Calculated properties

formula	space group	theory	result
Au3LaC3	P-3m1	r2SCAN	volume per atom 17.4 A^3/atom
KH2PO4	Fdd2	r2SCAN	magnetic moment per atom 0.00 μB per atom